Calculated properties

compound & symmetry & case & functional & result & experimental value \\
\hline
Hf1 O7 Sr3 Ti1 & I4mm & - & MS2 & m$_{e}$* 0.70 m_0 & - \\
ordered WSe$_{1.25}$Te$_{0.75}$ & Cm & +1.6% biaxial strain in the (100) plane & r2SCAN0 & calculated direct band gap 1.735 eV & - \\
Cr1 Na1 O2 & C2/m & at 4 GPa & GGA-PBEsol & largest O–ligand distance in the first coordination shell 1.992 angstrom; relative change in volume ΔV/V$_{0}$ -2.850 % & - \\
cubic perovskite NaTaO$_{3}$ & - & at 8 GPa & LDA & length of lattice vector a 3.871 angstrom; crystallographic density D$_{x}$ 7.213 g/cc; mean nearest-neighbor separation 2.096 angstrom; minimum Ta–neighbor distance d$_{min}$ 1.935 angstrom & NaTaO3 (perovskite type, Pnma) at ambient pressure: density 7.119 g/cm³ (X-ray cell volume); NaTaO3 (perovskite, Pm-3m) at ambient pressure: a = 3.881 Å \\